First-principles data

Crystal, Symmetry, System, Method, Remark, Result, observed
gaseous AsMe2(SMe), -, name: (methanethiolato)dimethylarsine, ωB97M-V//ωB97X-D3(BJ), -, S 3p share of the orbital emptied by vertical ionization 71 %; As 4p share of the orbital emptied by vertical ionization 11 %; C 2p share of the orbital emptied by vertical ionization 7 %; H 1s share of the orbital emptied by vertical ionization 6 %; root-mean-square radius of the orbital emptied by vertical ionization 1.8 Å, -
gas-phase reaction SiMe3F → SiMe3 + F, -, -, ωB97M(2)//PBE0-D3(BJ), -, bond dissociation enthalpy at 298 K 666.1 kJ/mol, -
hydroxylated (-111)-oriented monoclinic HfO2 surface with 2.3 × 10¹⁴ terminal and 2.3 × 10¹⁴ bridging OH per cm², -, "band of the torsion of CH3 bonded to N (mixed with the torsion of CH3 bonded to Si; the lower in wavenumber of 2 such; one mode per cell) at the reacting site after the step O-H* + SiMe2(NMe2)2 → O-SiMe2(NMe2)* + HNMe2, 1.3 nm² cell", DFT-PBEsol, "not checked against measurements; the product may have lower forms; rough, from few k-points", "infrared intensity (per cell, summed over both in-plane directions) 9.6 km/mol", -
unsupported 3-cation-layer Hf0.5Zr0.5O2 (101) slab cleaved from the tetragonal P42/nmc phase, -, "indexed on a 3.6 × 3.6 × 5.2 Å cell, Hf and Zr in alternate planes, bare", one-shot HSE06 on r²SCAN+rVV10 orbitals and geometries, not checked against measurements; it may have no barrier to the lower form; only metastable, surface energy (mean of both faces) 1.17 J/m²; energy relative to the bulk monoclinic (P21/c) phase 674.5 meV per cation, -
"amorphous SiO2 (OH/Si = 1/6, modeled as Si36O75H6)", -, "one Ar atom, at one cell's lowest site, centred 3.19 Å from the nearest atom of the undisturbed glass, closest contact Ar to O 3.23 Å, at rest", r²SCAN+rVV10, the glass is a bond-switching model, harmonic wavenumber of the guest with the glass held still (highest mode) 100 cm-1; harmonic wavenumber of the guest with the glass held still (2nd highest mode) 80 cm-1; harmonic wavenumber of the guest with the glass held still (3rd highest mode) 30 cm-1, -
bare Ru(0001), -, "HfCl4 adsorbed on a full inhibitor layer of 2,2,6,6-tetramethyl-3,5-heptanedione (enol) (bound by Hthd → C11H19O2* + ½ H2; 1.9 per nm²), less one molecule per cell,, 1.57 nm² cell, gas at 10 Pa", transition-state theory on optB88-vdW//r²SCAN+rVV10, not checked against measurements; with estimated vibrations, "log10 of the equilibrium fractional coverage by the intact molecule, ignoring reactions (250 °C) 0.0", -
"InGaZnO4 (amorphous, low density, 5.53 g/cm³)", -, "O vacancy (charge +1; the missing O was bonded to 2 In, 1 Ga and 1 Zn; nearest metals Zn at 1.7 Å, Ga at 1.9 Å, In at 2.3 Å, In at 2.7 Å and Zn at 3.8 Å)", DFT-r2SCAN, not checked against measurements; a learned potential made the glass; this form is never the stable one in HSE06, "standard deviation of the whole ESR pattern from In, Ga and H hyperfine splittings 11.5 mT; standard deviation of the whole ESR pattern from In, Ga and H hyperfine splittings (without the nucleus that adds most) 9.4 mT; participation ratio of the spin (as a share of a cell of about 170 atoms) 0.047", -
the reaction CH3C(CH2)CH3* + O* → CH3C(CH2)CH2* + OH* on W(110), -, -, RPBE//rev-vdW-DF2, -, activation barrier from the separately adsorbed reactants 1.44 eV, -
a shorted capacitor of polar (Pca21) Hf0.5Zr0.5O2 (001) between Hf(0001) electrodes, -, "8 cation planes thick, ordered alloy, hcp Hf strained to fit the film, abrupt single-domain model, polarization counted from cubic fluorite", PBEsol with a finer k-mesh on r²SCAN+rVV10 geometries, the same calculation in r2SCAN+rVV10 missed its lab check; the electrode is strained by up to 5.1%; includes any change in the interface's bonding, change in the electron barrier on polarization switching (pointing away from the electrode minus toward it) -0.38 eV, -
Ruddlesden-Popper-type Sr2TiO4 with tin substituting for 1 of the titanium atoms in 4 formula units, -, "stress-free, space group P4/m", r²SCAN+rVV10, not checked against measurements, effective coordination number of Sn 6; largest displacement of Sn from its ideal site 0.00 Å; mean bond length of Ti 1.954 Å; shortest bond of Ti 1.912 Å; effective coordination number of Ti 6; largest displacement of Ti from its ideal site 0.00 Å, -
GaAs, -, C_As center, DD-RSH-CAM + a hydrogenic model with r²SCAN's band mass, "spin-orbit coupling matters here, and is left out; this method missed its lab check", transition level above valence band (0/-1) 0.03 eV; transition level below conduction band (0/-1) 1.54 eV, "GaAs (F-43m): defect level above the valence band = 0.026 eV (for C, shallow acceptor)"
CH2* → CH* + H* on Ir(111) precovered with 5.8 I/nm², -, 1.03 nm² cell, RPBE//rev-vdW-DF2, the saddle is mainly another motion than the bond's breaking, reverse activation barrier from the separately adsorbed products 0.73 eV, -
transition state for diffusion of C into the stepped Mo(321) surface, -, "1.8 C atoms/nm², between its most stable site up to 2.15 Å deep and that 2.15 to 4.3 Å deep", rev-vdW-DF2, -, vibrational frequency of C in the fixed host (lower of two modes across the path) 641 cm⁻¹; vibrational frequency of C in the fixed host (higher of two modes across the path) 667 cm⁻¹, -
"In-Ga-Zn oxide (amorphous, 5:1:3 metal atomic ratio)", -, "Zn atom (bonded to 4 O; 3.78 Å from the defect) at an O vacancy (charge +2; the missing O was bonded to 2 In and 1 Zn; nearest metals Zn at 2.2 Å, In at 2.3 Å, In at 2.7 Å, Zn at 3.2 Å and In at 3.3 Å)", HSE06 on r²SCAN geometries, such values missed their lab check; a learned potential made the glass, quadrupole coupling C_Q of ⁶⁷Zn 21.2 MHz, -
NbAs, I4_1md, "freestanding nanowire (growth direction [110], diameter 1.29 nm), 36 atoms per repeat, as Nb18As18", DFT-r2SCAN, partly reconstructed from the ideal cut, mean change in bond length on relaxing from the ideal cut 3.2 %; largest distance between nuclei across the wire 12.0 Å, -
SiICH2CHCH2 adsorbed on Si-terminated NiSi2(111), -, -, optB88-vdW//rev-vdW-DF2, the same calculation in rev-vdW-DF2 missed its lab check, "formation energy (against CH4(g), SiH4(g), HI(g) and H2(g)) 0.74 eV", -
"SiH3-SnH3 + HO2⁻ reaction in aqueous solution (Si–Sn bond oxidation, SiGeSn cluster model)", -, "3 further explicit waters, etchant at 1 mol/L, multistep oxidation", ωB97M-V/SMD//B3LYP-D4, this method missed its lab check, "electronic energy of the reactant complex relative to the separated reactants -20.8 kJ/mol; electronic energy of the first transition state relative to the separated reactants (Si-O forms) -24.2 kJ/mol; electronic energy of the intermediate relative to the separated reactants (adduct) -35.7 kJ/mol; electronic energy of the second transition state relative to the separated reactants (Sn-O forms, Si-Sn breaks, O-O breaks and H transfer) -6.9 kJ/mol; electronic energy of the product complex relative to the separated reactants -463.2 kJ/mol", -
pair of neutral S and Nb atoms in vacuum, -, lowest electronic state found, scalar-relativistic r²SCAN, -, highest occupied orbital energy (1.8 Å apart) -3.95 eV; highest occupied orbital energy (2 Å apart) -4.32 eV, -
"In-Ga-Zn oxide (amorphous, 5:1:6 metal atomic ratio)", -, "In atom (bonded to 6 O; 2.88 Å from the defect) at interstitial H (charge +1; as a hydroxyl; nearest metals Zn at 2.4 Å, Zn at 2.6 Å, In at 2.7 Å, In at 2.9 Å and Zn at 3.0 Å)", LAK on r²SCAN geometries, "such values missed their lab check, which had only other elements; a learned potential made the glass", quadrupole coupling C_Q of ¹¹⁵In 185 MHz, -
gas-phase reaction Ir(allyl)(C2H4)2 + NH3 → Ir(NH2)(C2H4)2 + propene, -, -, ωB97M-V//PBE0-D3(BJ), not checked against measurements; the barrier from the reactants' complex may be much higher, "activation enthalpy at 298 K (one step, from separated reactants) 115.1 kJ/mol; Gibbs energy of activation at 298 K and 1 bar (one step, from separated reactants) 167 kJ/mol; Gibbs energy of activation at 500 K and 1 bar (one step, from separated reactants) 201 kJ/mol; Gibbs energy of activation at 700 K and 1 bar (one step, from separated reactants) 235 kJ/mol", -
"In-Ga-Zn oxide (amorphous, 3:1:2 metal atomic ratio)", -, "O atom (bonded to 2 In and 1 Ga; 3.99 Å from the defect) at an O vacancy (charge 0; the missing O was bonded to 3 In and 1 Zn; nearest metals Zn at 1.6 Å, In at 1.9 Å, In at 2.5 Å, In at 2.9 Å and In at 3.1 Å)", LAK on r²SCAN geometries, such values missed their lab check; a learned potential made the glass; it may ionize in a larger cell, quadrupole coupling C_Q of ¹⁷O 5.08 MHz, -
aqueous cleavage of the Hf-O bond of Hf(OH)3-OTi(OH)3 (a cluster model of doped or mixed HfO2) by HCl, -, "3 further explicit waters, etchant at 1 mol/L, its parts already together, a path on which the metal first binds the new group", PBE0-D3(BJ)/SMD//B3LYP-D4, "this method missed its lab check; the change with temperature is unreliable; the metal has fewer neighbors than in many solids, so may react far more easily than its film; the metal may hold too few waters; ωB97M-V's barriers on metals are below measured ones; forms with a further bridge, which can be much lower, were left out", "log10 of the Eyring rate per bond in s⁻¹ (80 °C, 1 mol/L of preassociated etchant) 1.9", -
Sr-doped polar orthorhombic HfO2 (Pca2₁) with Sr on 3.12% of cation sites and charge-compensating vacancies on 1.56% of O sites, -, "(001) film at -1% biaxial strain, one quasi-random Hf31SrO63 cell, single domain, axis 1 the long one and 3 along the polarization as counted from fluorite", r²SCAN+rVV10, not checked against measurements, elastic constant C11 427 GPa; elastic constant C22 394 GPa; elastic constant C33 402 GPa; elastic constant C23 135 GPa; elastic constant C13 131 GPa; elastic constant C12 174 GPa, -
amorphous In-Ga-Zn oxide (In:Ga:Zn = 1:1:4), -, "O atom (neighbours Ga at 1.83 Å (which has 4 O), Ga at 1.94 Å (5 O), Zn at 1.96 Å (4 O)), defect-free, quenched sample 2, 1 eV broadening, energy scale calibrated to ZnO's measured peak", LAK with a full core hole on r²SCAN geometries, not checked against measurements; a learned potential made the glass, peak cross-section of the O K-edge absorption (1st of 2 peaks) 0.97 Mb; peak cross-section of the O K-edge absorption (2nd of 2 peaks) 0.89 Mb, -
amorphous HfO2/amorphous InGaZnO4 heterostructure, -, O atom (bonded to 3 In at 2.08 to 2.29 Å; 2.6 Å from the defect's centre; 4.2 Å into the amorphous InGaZnO4 from the interface) at an O vacancy (charge 0; 5.2 Å into the amorphous InGaZnO4 from the interface) in a stack, r²SCAN ΔSCF on HSE06 geometries, atoms' shifts narrowly missed their lab check; one small model of the interface, core-level O 1s binding-energy shift (relative to the mean line inside the amorphous InGaZnO4 without the defect) -0.70 eV, -
the gas-phase dissociation OsS⁻ → Os⁻ + S, -, -, ωB97M-V//ωB97X-D3(BJ), "not checked against measurements; includes a large, rough spin-orbit shift", dissociation energy at 0 K 5.29 eV, -
Mo(110) (clean) vs. a-SiO2 (4.1 OH nm⁻²), -, "initial uptake of MoCl5 after the inhibitor hexafluoroacetylacetone (enol) (100 Pa; a layer with a one-molecule gap in each cell wherever it stays), precursor at 10 Pa", transition-state theory on rev-vdW-DF2//r²SCAN+rVV10 (no better than guessing on published processes), "this method missed its lab check on sticking probabilities; first steps on ideal surfaces, not a film's selectivity; one patch of a glass that a learned potential made; the slab has a lower form; this approach missed its lab check on selectivity; uptake on Mo(110) may be too high; uptake on SiO2 may be too low", log10 of the uptake rate on Mo(110) over that on SiO2 (250 °C) 2.0; log10 of the uptake rate on Mo(110) over that on SiO2 (400 °C) 2.5; log10 of the uptake rate on Mo(110) over that on SiO2 (550 °C) 2.8, -
H-covered GaN(0001)-2×2 with N adatoms, -, "neutral Be atom on Ga's site, 1.05 nm² cell", r²SCAN+rVV10, includes a rearrangement of the surface; the polar slab has an unscreened field, Bader charge of the Be atom (in the top atomic layer (a site that bears an adatom)) 1.73 e; Bader charge of the Be atom (in the third atomic layer) 1.73 e, -
ZnO (P63mc) with Al on 2.78% of the Zn sites (1.2×10²¹ cm⁻³), -, "periodic array of neutral dopants, at the undoped r2SCAN lattice, no spin-orbit coupling", HSE06 on r²SCAN geometries, this method missed its lab check, theoretical change in the band gap on doping (between the host-like band edges) -0.127 eV, -
reaction Rh(hfac)(CO)2* → Rh(CF3C(O)CC(CF3)O)(CO)2* + H* on Rh(111), -, hfac: hexafluoroacetylacetonate, harmonic transition-state theory on rev-vdW-DF2, this method missed its lab check on barriers, "log10 of the forward rate constant in s⁻¹ (200 °C) 0.4; log10 of the forward rate constant in s⁻¹ (300 °C) 2.7; log10 of the forward rate constant in s⁻¹ (400 °C) 4.3; log10 of the backward rate constant in s⁻¹ (300 °C, per site at unit coverages) 3.7; log10 of the reaction probability per collision from the gas (300 °C) 0.0", -
gaseous SiH2FI, -, name: fluoroiodosilane, CCSD(T)//ωB97X-D3(BJ), -, vertical ionization energy 10.10 eV; adiabatic ionization energy 9.74 eV, -
Σ3 (110) twist grain boundary in rock-salt ZrN, -, -, LAK + Landauer transport, the same calculation in r2SCAN missed its lab check on pure metals' clean boundaries, specific resistance 2.78 fΩ m²; mean electron reflection probability 76.0 %; Landauer conductance per area 0.2729 ×10¹⁵ S/m², -